DFT results

Compound & System & Method & Remark & Result \\
\hline
the reaction CH3N(C)CH2CNCH2* → CH3N(C)CH2CNCH* + H* on Ni(111) & - & r2SCAN+rVV10//rev-vdW-DF2 & not checked against measurements & ΔE of reaction with adsorbates at infinite separation -0.15 eV \\
amorphous SiO2 with 4.1 OH per nm² & SnCl4 adsorbed, 1.45 nm² cell & transition-state theory on HSE06-D3(BJ)//r2SCAN+rVV10 & not checked against measurements; one patch of a glass that a learned potential made; the slab has a lower form & Arrhenius activation energy for molecular desorption (250 °C) 0.72 eV; log10 of the rate coefficient for molecular desorption in s⁻¹ at 150 °C 7.6; log10 of the rate coefficient for molecular desorption in s⁻¹ at 250 °C 9.3; log10 of the rate coefficient for molecular desorption in s⁻¹ at 350 °C 10.4; log10 of the rate coefficient for molecular desorption in s⁻¹ at 450 °C 11.2 \\
splitting of surface-bound CH$_3$NH$_2$ into surface-bound CH$_3$NH and one hydrogen adatom on the (001) face of beta-Mo$_2$N terminated by molybdenum and nitrogen & - & rev-vdW-DF2 & this method missed its lab check & activation energy from the adsorbed reactant 1.04 eV; E$_{TS}$ − E(gas-phase reactant) -0.44 eV \\
clean Cu(111) & ordered monolayer of the phosphonic acid C11H25O3P (R-PO(OH)2 → RPO3H* + ½ H2, R = undecyl), 1-molecule cell, 4.55 molecules/nm² & BEEF-vdW on rev-vdW-DF2 geometries & not checked against measurements & energy change per molecule on reaction of the gas with the uncoated surface (negative if energy is released) -1.42 eV; bare-surface work function Φ$_0$ 4.98 eV \\